compound	system	method	remark	magnitude of the difference between its faces' vacuum levels [eV]
substrate-free Hf0.5Zr0.5O2 film with a thickness of 3 cation layers, cut parallel to the (010) plane of the polar Pca21 crystal	spontaneous polarization along c, Hf/Zr/Hf/Zr plane sequence, bare slab	r²SCAN+rVV10	not checked against measurements; it may have no barrier to the lower form; only metastable	0.21